Calculations on the surface step CH3CNC* + O* → CH2CNC* + OH* on the (0001) face of ruthenium with harmonic transition-state theory on rev-vdW-DF2 (remark: this method missed its lab check on barriers) yield a log10 k_fwd (s⁻¹ per site, unit coverages) at 200 °C of -0.9, a log10 k_fwd (s⁻¹ per site, unit coverages) at 300 °C of 1.5, a log10 k_fwd (s⁻¹ per site, unit coverages) at 400 °C of 3.1 and a log10(k_rev/s⁻¹) at 300 °C, per site at unit coverages of 5.7.
Calculations on the reaction SiBr3CH3* → SiBr2CH3* + Br* on Si-terminated Mo3Si(110) with harmonic transition-state theory on RPBE//rev-vdW-DF2 (remark: an adsorbed state has a lower form, perhaps behind a barrier; DFT didn't follow the whole path; the reactant is unbound in this method, so this means little) yield a log₁₀ of the forward rate constant kf (s⁻¹) at 200 °C of 8.3, a log₁₀ of the forward rate constant kf (s⁻¹) at 300 °C of 9.0 and a log₁₀ of the forward rate constant kf (s⁻¹) at 400 °C of 9.5.
With harmonic transition-state theory on optB88-vdW//rev-vdW-DF2, we obtain for *CH3C(CH2)NH → *CH3C(CH2)N + *H over Cu(111) (remark: the same calculation in rev-vdW-DF2 missed its lab check on barriers) a log₁₀ of the forward rate constant kf (s⁻¹) at 200 °C of -3.6, a log₁₀ of the forward rate constant kf (s⁻¹) at 300 °C of -0.8, a log₁₀ of the forward rate constant kf (s⁻¹) at 400 °C of 1.3 and a log10(k_rev/s⁻¹) at 300 °C, per site at unit coverages of 4.0.
Calculations on the reaction Co(cyclo[CCHCHCHCH])* → Co* + cyclo[CCHCHCHCH]* on Al/Co-terminated CoAl(110) with harmonic transition-state theory on RPBE//rev-vdW-DF2 (remark: the saddle has no imaginary mode on a rigid slab) yield a log₁₀ of the forward rate constant kf (s⁻¹) at 200 °C of 4.8, a log₁₀ of the forward rate constant kf (s⁻¹) at 300 °C of 6.3 and a log₁₀ of the forward rate constant kf (s⁻¹) at 400 °C of 7.4.
With harmonic transition-state theory on r2SCAN+rVV10//rev-vdW-DF2, we obtain for the reaction CCHNC* → CHC* + CN* on Ni(111) (remark: the same calculation in rev-vdW-DF2 missed its lab check on barriers) a log₁₀ of the forward rate constant kf (s⁻¹) at 200 °C of 4.2, a log₁₀ of the forward rate constant kf (s⁻¹) at 300 °C of 5.9, a log₁₀ of the forward rate constant kf (s⁻¹) at 400 °C of 7.1 and a log10(k_rev/s⁻¹) at 300 °C, per site at unit coverages of 0.9.
With harmonic transition-state theory on r2SCAN+rVV10//rev-vdW-DF2, we obtain for *CH3CH(CH3)NH2 → *CH3C(CH3)NH2 + *H over Rh(111) (remark: the same calculation in rev-vdW-DF2 missed its lab check on barriers; the slab's lower magnetic state isn't used) a log₁₀ of the forward rate constant kf (s⁻¹) at 200 °C of 6.0, a log₁₀ of the forward rate constant kf (s⁻¹) at 300 °C of 7.2, a log₁₀ of the forward rate constant kf (s⁻¹) at 400 °C of 8.0, a log10(k_rev/s⁻¹) at 300 °C, per site at unit coverages of 4.7 and a log10 γ at 300 °C, γ = reaction probability per gas-surface collision of 0.0.
With harmonic transition-state theory on RPBE//rev-vdW-DF2, we obtain for the reaction AlCpCl2* → AlCpCl* + Cl* on Al-terminated Al3Ta(110) a log₁₀ of the forward rate constant kf (s⁻¹) at 200 °C of 10.0, a log₁₀ of the forward rate constant kf (s⁻¹) at 300 °C of 10.6, a log₁₀ of the forward rate constant kf (s⁻¹) at 400 °C of 11.0, a log10(k_rev/s⁻¹) at 300 °C, per site at unit coverages of 12.7 and a log10 γ at 300 °C, γ = reaction probability per gas-surface collision of 0.0.
With harmonic transition-state theory on RPBE//rev-vdW-DF2, we obtain for the reaction acac* + NH3* → Hacac* + NH2* on Ir(211) (Hacac: acetylacetone (enol), acac: acetylacetonate) (remark: the barrier may be too low, as DFT didn't follow the whole path) a log10 k_fwd (s⁻¹ per site, unit coverages) at 200 °C of 1.6, a log10 k_fwd (s⁻¹ per site, unit coverages) at 300 °C of 3.5, a log10 k_fwd (s⁻¹ per site, unit coverages) at 400 °C of 4.9 and a log10(k_rev/s⁻¹) at 300 °C, per site at unit coverages of 5.9.